crystal, system, functional, shortest distance from the molecule's N to the surface's Ru [Å], shortest distance from the molecule's Ta to the surface's Ru [Å], height of the precursor's Ta above the undisturbed layer's top heavy atom [Å], net Bader charge of the adsorbed molecule [e]
Ru(0001) (clean surface), "(tert-butylimido)tris(dimethylamido)tantalum adsorbed on a full inhibitor layer of (dimethylamino)trimethylsilane (bound by SiMe3(NMe2) → SiC5H14N* + ½ H2; 1.9 per nm²), less one molecule per cell,, 1.57 nm² supercell", r2SCAN+rVV10, 2.20, 2.93, -1.8, -0.09